Calculated properties

anatase TiO2 [I41/amd], Br on O's site; G0W0@r²SCAN + r²SCAN relaxation energies (remark: an unsure finite-size correction; the host's gap is unsure; not converged with the cell's size; not checked against measurements); transition level above valence band (+7/+5): 0.60 eV
polar orthorhombic ZrO2, P on the O site, 4a site, nearest neighbours 3 Zr + 1 O, d_avg = 2.23 Å; hybrid DFT (HSE06) (remark: an unsure finite-size correction; the host's gap may be too narrow; not checked against measurements); transition level above valence band (+5/+3): 2.63 eV; transition level below conduction band (+5/+3): 2.90 eV
4H-SiC, Ir interstitial, ground-state configuration in each charge state; DFT (r2SCAN) (remark: not checked against measurements); transition level above valence band (0/-1): 1.61 eV; pressure coefficient of the transition level's height above the valence band (0/-1): -6 meV/GPa; pressure coefficient of the transition level's depth below the conduction band (0/-1): 8 meV/GPa
Au adatom defect in free-standing monolayer h-BN; hybrid DFT (HSE06) (remark: such values missed their lab check); transition level above valence band (+1/0): 0.37 eV; transition level relative to the vacuum level (+1/0): -6.20 eV; transition level above valence band (0/-1): 3.67 eV; transition level relative to the vacuum level (0/-1): -2.90 eV
β-Ga2O3 [C2/m], As on the O site, 3-coordinate O site, mean O–Ga bond length 1.91 Å, spin-only moments 0 μB (charge +1) and 1 μB (charge 0), charge +1 in a higher-lying local minimum; DFT (r2SCAN) (remark: one charge is never the lowest (negative U); this method missed its lab check); transition level above valence band (+1/0): 1.91 eV; transition level below conduction band (+1/0): 1.11 eV
extra Mo atom at an in-layer interstitial site of free-standing ML 2H-MoS2 at 2% compressive biaxial strain; rev-vdW-DF2 (remark: the same atoms are lower as another defect; such values missed their lab check); transition level above valence band (+1/0): 0.02 eV; transition level below conduction band (+1/0): 1.79 eV; transition level relative to the vacuum level (+1/0): -6.04 eV; transition level above valence band (0/-1): 1.99 eV; transition level below conduction band (0/-1): -0.18 eV; transition level relative to the vacuum level (0/-1): -4.08 eV
Ca atom inserted into amorphous AlN, lowest-energy site per supercell, averaged over supercells; DD-PBE0 on r²SCAN geometries (remark: not checked against measurements; a learned potential made the glass; a charge between them is left out, as it didn't stay on the guest); transition level above valence band (+2/0): 2.52 eV
β-Si3N4, As on the Si site, M_tot = 0 μ_B at q = +1, M_tot = 1 μ_B at q = 0; DD-r²SCAN (remark: one charge is never the lowest (negative U)); transition level above valence band (+1/0): 4.23 eV; transition level below conduction band (+1/0): 2.72 eV
substitutional S at the W site in a freestanding 2H-WS2 monolayer under a compressive biaxial strain of 2%; dielectric-dependent range-separated hybrid r²SCAN (remark: an unsure charge correction; a charge is only barely stable; such values missed their lab check); transition level above valence band (-1/-2): 3.05 eV; transition level below conduction band (-1/-2): 0.07 eV; transition level relative to the vacuum level (-1/-2): -3.31 eV
Si2ON2 [Cmc21], interstitial Mo; hybrid DFT (HSE06) (remark: a lower state may be missing; less sure for a partly filled d or f shell; a charge may not be stable; the carriers may be the host's own; the host's gap may be too narrow; this method missed its lab check); transition level above valence band (-3/-4): 6.59 eV; transition level below conduction band (-3/-4): 0.00 eV
rhombohedral BaTiO3, Ar interstitial; DD-RSH-CAM (remark: the carriers may be the host's own; a lower state may be missing; the guest may have taken a host atom's site; this method missed its lab check); transition level above valence band (+3/+2): 1.50 eV; transition level below conduction band (+3/+2): 3.81 eV; transition level above valence band (+2/0): 3.19 eV; transition level below conduction band (+2/0): 2.11 eV
interstitial Al in a bond-switching model of normal-density amorphous SiO2, lowest-energy site per supercell, averaged over supercells; HSE06 on r²SCAN geometries (remark: not checked against measurements; the glass is a bond-switching model); transition level above valence band (+3/+1): 2.55 eV; transition level above valence band (+1/0): 4.79 eV
2H-MoTe2, Al interstitial; r²SCAN+rVV10 with HSE06 band edges + a hydrogenic model with r²SCAN's band mass (remark: a lower state may be missing); transition level above valence band (+1/0): 1.16 eV; transition level below conduction band (+1/0): 0.03 eV
O on an outer site of N in free-standing monolayer WSi2N4; r²SCAN+rVV10 (remark: one charge is never the lowest in HSE06 (negative U); such values missed their lab check); transition level above valence band (+1/0): 1.74 eV; transition level below conduction band (+1/0): 0.51 eV; transition level relative to the vacuum level (+1/0): -3.48 eV; transition level above valence band (0/-1): 1.66 eV; transition level below conduction band (0/-1): 0.58 eV; transition level relative to the vacuum level (0/-1): -3.56 eV
C-on-N defect in suspended monolayer β-ZrNCl; r²SCAN+rVV10 + SOC (remark: one charge is never the lowest in HSE06 (negative U); such values missed their lab check); transition level above valence band (+1/0): 0.93 eV; transition level below conduction band (+1/0): 1.26 eV; transition level relative to the vacuum level (+1/0): -6.01 eV; transition level above valence band (0/-1): 0.93 eV; transition level below conduction band (0/-1): 1.26 eV; transition level relative to the vacuum level (0/-1): -6.02 eV
one Al interstitial in phosphorus-doped silica glass with one P per eight Si, lowest-energy site per supercell, averaged over supercells; r²SCAN+rVV10 on r²SCAN geometries (remark: not checked against measurements; the glass is a bond-switching model); transition level above valence band (+3/+1): 0.82 eV